Simulation summary

Q: What does band alignment (HSE06, as a correction to r2SCAN+rVV10) give for wurtzite beryllium selenide(10-10) (atoms: relaxed in HSE06, against: CdTe)?
A: The barrier for electrons from CdTe by HSE06 is 1.87 eV, the barrier for holes from CdTe by HSE06 is 0.68 eV and the limiting barrier from CdTe by HSE06 is 0.68 eV.

Task: estimate the band alignment (HSE06, as a correction to r2SCAN+rVV10) result for a (100) slab of Zn<sub>3</sub>(BO<sub>3</sub>)<sub>2</sub> (zinc orthoborate) (space group Pnnm) (against: CdTe).
Answer: barrier for electrons from CdTe by HSE06 2.68 eV, barrier for holes from CdTe by HSE06 0.55 eV and limiting barrier from CdTe by HSE06 0.55 eV

Task: estimate the band alignment (HSE06, as a correction to r2SCAN+rVV10) result for Ba<sub>3</sub>As<sub>2</sub>S<sub>6</sub>(11-20) (space group R3c) (against: CdTe).
Answer: barrier for electrons from CdTe by HSE06 1.94 eV, barrier for holes from CdTe by HSE06 -0.53 eV and limiting barrier from CdTe by HSE06 -0.53 eV